First-principles data

Within ωB97X-D3(BJ), gaseous HfCl3(dmp) (name: trichloro(3-dimethylaminopropyl)hafnium) is found to have a shortest Hf-Cl distance (center to ligand) of 2.358 Å, a longest Hf-Cl distance (center to ligand) of 2.377 Å, a Hf-C distance (center to ligand) of 2.223 Å, a Hf-N distance of 2.404 Å, a smallest C-Hf-Cl angle of 92 degrees and a largest C-Hf-Cl angle of 127 degrees. The reaction O-H* + AlMe2(OiPr) → O-AlMe2* + iPrOH (AlMe2(OiPr) = isopropoxodimethylaluminium) at a full inhibitor layer of acetylacetone (enol) (bound by Hacac + OH* → C5H7O2* + H2O; 3.6 per nm²), less one molecule per cell, on amorphous Al2O3 with 7.2 OH per nm² (1.11 nm² cell, gas at 10 Pa) was studied in transition-state theory on rev-vdW-DF2//r2SCAN+rVV10 (remark: not checked against measurements; from a constrained structure, not a true saddle; one patch of a glass that a learned potential made; the slab has a lower form; with estimated vibrations), where its log10 of the net rate per site in s⁻¹, ignoring competing reactions (150 °C) equals 3.5, its log10 of the net rate per site in s⁻¹, ignoring competing reactions (250 °C) equals 2.4 and its log10 of the net rate per site in s⁻¹, ignoring competing reactions (350 °C) equals 1.6. Within BEEF-vdW on rescaled rev-vdW-DF2 geometries, fluorine replacing one host atom in the outermost plane of the ruthenium (0001) surface (optimized geometry has F off its nominal site) (remark: the same calculation in rev-vdW-DF2 missed its lab check on pure metals) is found to have a substitution energy (F taken from gaseous HF minus ½ H2, Ru returned to solid Ru) of 0.69 eV and a segregation energy (from the like site 4.2 Å deep, negative if this site is favored) of -3.58 eV. An O atom (bonded to 1 In and 2 Zn; to 2 In and 2 Zn without the defect; 3.15 Å from the defect) at an O vacancy (charge 0; the missing O was bonded to 1 In, 1 Ga and 2 Zn; nearest metals Zn at 1.7 Å, In at 1.7 Å, Ga at 2.0 Å, Zn at 2.4 Å and Zn at 3.5 Å) in amorphous In-Ga-Zn oxide (In:Ga:Zn = 2:1:3) was studied in DFT (r2SCAN) (remark: not checked against measurements; a learned potential made the glass; it may ionize in a larger cell; includes a lasting rearrangement of the glass; with the core hole its sign may differ), where its initial-state O 1s binding-energy shift (relative to its element's mean in the defect-free film) equals -0.65 eV and its initial-state O 1s binding-energy shift (relative to the same atom without the defect) equals -0.50 eV. hydrogen interstitial in low-density a-InGaZnO4 with a density of 4.75 g cm⁻³ (hydroxyl on Zn and Ga (O–metal distances 2.01 and 2.07 Å in that order), charge -1, closest O to H outside the hydroxyl at 2.94 Å) was studied in DFT (r2SCAN) (remark: a learned potential made the glass; this method's wavenumbers just missed their lab check), where its harmonic O-H stretch wavenumber equals 3804 cm-1, its O-H bond length equals 0.963 Å and its Bader charge of H equals 0.56 e. Within a collision-limit estimate on ωB97M-V//PBE0-D3(BJ), the gas-phase reaction MoOBr4 → MoBr4 + O (remark: not checked against measurements; unsure, as CCSD(T) disagrees) is found to have a log10 of an upper bound on the high-pressure rate constant in s⁻¹ (200 °C) of -28.4, a log10 of an upper bound on the high-pressure rate constant in s⁻¹ (300 °C) of -20.5 and a log10 of an upper bound on the high-pressure rate constant in s⁻¹ (400 °C) of -15.0. A Zn atom (neighbours O at 1.92, 1.94 and 2.21 Å; H at 1.65 Å; nearest metal Zn at 2.93 Å; 1.65 Å from the defect) at an O vacancy holding one H (charge 0; as H on metal; the missing O was bonded to 1 In, 1 Ga and 1 Zn; nearest metals Zn at 1.9 Å, In at 2.2 Å, Ga at 2.9 Å, Zn at 3.3 Å and Zn at 3.7 Å) in amorphous In-Ga-Zn oxide (In:Ga:Zn = 1:3:2) was studied in DFT (r2SCAN) (remark: not checked against measurements; a learned potential made the glass; the isotropic part lacks core polarization; this form is never the stable one in HSE06), where its isotropic ⁶⁷Zn hyperfine coupling equals 66.1 MHz, its principal ⁶⁷Zn hyperfine value (smallest in size) equals 62.3 MHz, its principal ⁶⁷Zn hyperfine value (middle in size) equals 63.9 MHz and its principal ⁶⁷Zn hyperfine value (largest in size) equals 72.2 MHz. Within r2SCAN with half a core hole, an O atom (neighbours Ga at 1.81 Å (which has 4 O), In at 2.06 Å (6 O), In at 2.30 Å (6 O); 2.9 Å from the defect) at an O vacancy (charge 0; the missing O was bonded to 1 In and 2 Ga; nearest metals Ga at 1.6 Å, In at 2.2 Å, Ga at 3.1 Å, Ga at 3.7 Å and In at 3.8 Å) in amorphous In-Ga oxide (In:Ga = 1:1) (1 eV broadening, energy scale calibrated to ZnO's measured peak) (remark: not checked against measurements; a learned potential made the glass) is found to have a peak cross-section of the O K-edge absorption (1st of 3 peaks) of 1.39 Mb, a peak cross-section of the O K-edge absorption (2nd of 3 peaks) of 1.05 Mb and a peak cross-section of the O K-edge absorption (3rd of 3 peaks) of 0.47 Mb. the isolated neutral Xe–Xe diatomic system (energies in the center-of-mass system, collision at zero impact parameter, lowest state found) was studied in scalar-relativistic r2SCAN (remark: this method missed its lab check on noble gases' repulsion below 80 eV), where its distance of closest approach (at 1 eV) equals 3.010 Å, its distance of closest approach (at 3 eV) equals 2.640 Å, its distance of closest approach (at 10 eV) equals 2.208 Å, its distance of closest approach (at 30 eV) equals 1.802 Å, its distance of closest approach (at 100 eV) equals 1.377 Å and its distance of closest approach (at 300 eV) equals 1.047 Å. The reaction Si-O + HF → Si-F + H-O of one molecule with one Si-O bond in boron-doped amorphous silica (4 B per 15 Si, Si30B8O72 supercell) (lowest value found among bonds of this type) was studied in PBE0-D3(BJ) on r2SCAN+rVV10 geometries (remark: barely checked against measurements; the glass is a bond-switching model; probably about 0.2 eV too low, to judge by coupled cluster on molecules), where its transition-state energy (relative to the free gas and the empty glass) equals 0.70 eV. Within hybrid DFT (HSE06), a nearest-neighbor B(Ge)–H(i) pair in zinc blende Si0.5Ge0.5 (an ordered alloy, charge -1, spin 1/2, about C3v symmetry, nucleus: B with 1 H at 1.32 Å and 3 Si at 2.05 Å, part of the defect, 3.06 Å from the atom with the most spin) (remark: this charge is never the stable one; probably depends on the cell's size) is found to have a quadrupole coupling eQVzz/h of ¹¹B of 1.01 MHz, a field-gradient asymmetry η of 0.00, a net spin on the atom (in its Voronoi cell) of 0.106 electrons, a net s spin on the atom (in its PAW sphere) of 0.016 electrons and a net p spin on the atom (in its PAW sphere) of 0.062 electrons. gaseous InF3(CO)⁺ (doublet, rearranged, cation of: carbonyltrifluoroindium) was studied in ωB97X-D3(BJ), where its zero-point energy equals 0.336 eV, its lowest harmonic wavenumber equals 41 cm-1 and its highest harmonic wavenumber equals 2105 cm-1. Within LAK on r2SCAN geometries, an O atom (bonded to 3 In and 1 Zn; 2.61 Å from the defect) at an O vacancy (charge 0; the missing O was bonded to 3 In and 1 Zn; nearest metals In at 1.7 Å, Zn at 1.8 Å, In at 2.2 Å, In at 3.0 Å and In at 3.3 Å) in amorphous In-Zn oxide (In:Zn = 2:1) (remark: such values missed their lab check; a learned potential made the glass; it may ionize in a larger cell) is found to have a quadrupole coupling C_Q of ¹⁷O of 1.77 MHz. Mo(NH3)(CO)4* → Mo(NH3)(CO)3* + CO* on the Mo/N-terminated β-Mo2N(001) surface was studied in optB88-vdW//rev-vdW-DF2 (remark: this method puts whole depositions too far uphill), where its reaction energy (each species adsorbed separately) equals -0.20 eV. Within ωB97M-V/SMD//B3LYP-D4 with no outer waters, the aqueous conversion of [VOF(OH)2] (tetrahedral, singlet) to [VO2F(H2O)2] (trigonal bipyramidal, singlet) (balanced by liquid water) (remark: not checked against measurements) is found to have a standard Gibbs energy change at 25 °C of 23.4 kJ/mol. gaseous Mn(EtCp) (name: (ethylcyclopentadienyl)manganese) was studied in CCSD(T)//ωB97X-D3(BJ), where its vertical ionization energy equals 6.93 eV and its adiabatic ionization energy equals 6.65 eV.